First-principles data

ScTiCu4GaAl (P4/mmm) by r2SCAN => unsigned quadrupole coupling constant (QCC) of Ti 6.48 MHz, highest NQR transition frequency for Ti 1.39 MHz, main component Vzz of the EFG tensor at Cu 0.30 ×10²¹ V/m², EFG asymmetry (Cu) 0.39, unsigned quadrupole coupling constant (QCC) of Cu 1.57 MHz, highest NQR transition frequency for Cu 0.805 MHz
Cs3 F8 Rb3 Zn1 (R-3m) by r2SCAN => unsigned quadrupole coupling constant (QCC) of Rb 28.3 MHz, highest NQR transition frequency for Rb 14.7 MHz, main component Vzz of the EFG tensor at Zn 0.46 ×10²¹ V/m², EFG asymmetry (Zn) 0.00, unsigned quadrupole coupling constant (QCC) of Zn 1.34 MHz, highest NQR transition frequency for Zn 0.403 MHz
TmVO4 (I41/a) by r2SCAN => unsigned quadrupole coupling constant (QCC) of O 1.96 MHz, highest NQR transition frequency for O 0.557 MHz
As2 Ba1 In2 O7 (R32) by r2SCAN => unsigned quadrupole coupling constant (QCC) of In 170 MHz, highest NQR transition frequency for In 28.4 MHz, main component Vzz of the EFG tensor at As -24.5 ×10²¹ V/m², EFG asymmetry (As) 0.00, unsigned quadrupole coupling constant (QCC) of As 184 MHz, highest NQR transition frequency for As 92.0 MHz